Within r2SCAN+rVV10, TiNp2Tl2S6 [C2/m] is found to have an E_form of -1.46 eV per atom.